DFT results

Calculations on Ba2RuAlO6 (Fm-3m) with optB88-vdW (remark: not the ground state) yield an average DOS within approximately ±0.2 eV of the Fermi level of 0.294 states/eV per atom, a DOS spin polarization near E_F of 33.32 % and a maximum atom-resolved spin moment of 1.473 μB.
Calculations on AuCuZn (P3m1, no. 156) with DFT (r2SCAN) yield an average DOS within approximately ±0.2 eV of the Fermi level of 0.270 states/eV per atom, a mean Fermi velocity ⟨v_F⟩ of 11.54 10⁵ m/s, a ħω_p (directional average) of 8.444 eV, an unscreened plasma energy in the basal plane of 8.693 eV, a Drude plasma frequency for light polarized along c of 7.921 eV and a mean ρ_0 × λ over crystal directions of 8.456 10⁻¹⁶ Ω m².